{"compound": "Sc5O7", "space_group": "C2/m", "system": "(101) surface", "method": "DFT (r2SCAN)", "workfunction [eV]": 2.69}
{"compound": "cobalt distannide", "space_group": "C2/m, No. 12", "system": "(112) slab", "method": "DFT (r2SCAN)", "specific surface energy [J/m²]": 0.95}
{"compound": "La10Sb3Te3", "space_group": "P-62m, No. 189", "system": "neutral vacancy on the Te sublattice (VTe)", "method": "r²SCAN+rVV10", "M_tot(with vacancy) − M_tot(pristine) [μB]": 0.00}
{"compound": "barium hexafluorostannate", "space_group": "R-3, No. 148", "system": "substitutional Ga on the Sn site (GaSn)", "method": "the study of a defect in DD-RSH-CAM (with r²SCAN's lattice and size correction)", "defect acceptor ionization energy EA − EV from DD-RSH-CAM [eV]": 4.61, "depth of the deepest CTL from the closest band edge (DD-RSH-CAM functional) [eV]": 4.61}